{"formula": "hydroxylated (101) surface of α-cristobalite SiO₂, 4.9 OH nm⁻², all single silanols", "case": "reaction O-ZnCl* + H → O-Zn* + HCl (ligand's removal by a hydrogen atom; following O-H* + ZnCl2 → O-ZnCl* + HCl; the grafted Zn is bonded to one O and one OH of the surface), cell cross-section 1.63 nm² parallel to the surface", "xc": "transition-state theory on ωB97M-V//r²SCAN+rVV10", "remark": "not checked against measurements", "log10 of the rate of crossing the barrier in s⁻¹ (from the gas at 1 Torr, per free site, 100 °C)": -4.3, "log10 of the rate of crossing the barrier in s⁻¹ (from the gas at 1 Torr, per free site, 200 °C)": -2.2, "log10 of the rate of crossing the barrier in s⁻¹ (from the gas at 1 Torr, per free site, 300 °C)": -0.9, "log10 of the rate of crossing the barrier in s⁻¹ (from the gas at 1 Torr, per free site, 400 °C)": 0.1}